crystal & case & theory & remark & result \\
\hline
elementary step RhCl(CO)* → RhCl* + CO* on Rh(111) at an Cl precoverage of 3.0 nm⁻² & 1.01 nm² surface supercell & rev-vdW-DF2 & the saddle has no imaginary mode on a rigid slab & Rh-O distance in the transition state (breaking bond) 2.99 Å; net Bader charge on the adsorbate in the transition state -0.48 e; zero-point correction to the forward barrier -0.02 eV \\
bare GaN(10-10) with an in-plane strain of +3.0% & neutral O atom on N's site, surface cell area 1.40 nm² & RPBE//r2SCAN+rVV10 & r2SCAN+rVV10 missed its lab check; may include the trapping of the dopant's carrier & segregation energy from the sixth atomic layer to the top atomic layer (negative if favourable) -1.25 eV; segregation energy from the sixth atomic layer to the second atomic layer (negative if favourable) -0.13 eV; segregation energy from the sixth atomic layer to the third atomic layer (negative if favourable) -0.34 eV \\